Simulation summary

r²SCAN gives SnCuHf (P6₃mc, No. 186) an E_f of -0.3 eV atom⁻¹. LDA gives SnHgCuAuS₄ (I4̄, No. 82) an E_f of -0.3 eV atom⁻¹. PBEsol predicts that HfRhCo4 (F-43m) has a volume per atom of 12 Å³/atom. MACE-MPA-0 (machine-learned potential) predicts that InTe (Fm-3m) (remark: without LO-TO splitting) has a highest optical phonon frequency at Γ of 67 cm⁻¹. WC predicts that Mo2Ru4CuAl (R-3m) has an electronic DOS in a window of about ±0.2 eV centered on the Fermi energy of 0.290 states/eV per atom. HSE06 predicts that PtCuAl2 (P-6m2) has an E_f of -0.5 eV atom⁻¹. PBEsol predicts that Mg₄SSeTe₂ (P3m1, No. 156) has an E_f of -1.0 eV atom⁻¹. PBEsol gives PdAuSn2 (P-3m1) a computed VBM–CBM gap of 0.0 eV. PBEsol gives InZn₂Ca (P4/mmm, No. 123) a volume per atom of 21 Å³/atom. HSE06+D3(BJ) gives YSeF (P6̄m2, No. 187) a computed VBM–CBM gap of 2.3 eV. rigid-ion Morse (force field) gives Zr₂SiGeO₈ (I4̄m2, No. 119) (under biaxial strain of +2% in the (110) plane) a volume per atom of 12 Å³/atom. HSE06 gives In₆Hf₄ZnMg (C2/m, No. 12) an E_f of -0.2 eV atom⁻¹.